Computed values

When the reaction O-Co(C5H5)* + N2H4 → O-Co(NHNH2)* + CpH (co-reactant's ligand exchange; following O-H* + CoCp2 → O-Co(C5H5)* + CpH; the grafted Co is bonded to one O and one OH of the surface) on α-cristobalite SiO2(101) surface with a single-silanol density of 4.9 nm⁻² (A = 1.63 nm² per surface cell) is calculated with transition-state theory on ωB97M-V//r²SCAN+rVV10 (remark: r2SCAN+rVV10 missed its lab check on barriers; a lower path may exist; a spin crossing wasn't calculated; its electronic state is in doubt; the reference surface isn't in its lowest form; this method's largest rise lies between other states), the log10 of the rate of crossing the barrier in s⁻¹ (from the gas at 1 Torr, per free site, 300 °C) is -5.7 and the log10 of the rate of crossing the barrier in s⁻¹ (from the gas at 1 Torr, per free site, 400 °C) is -4.8.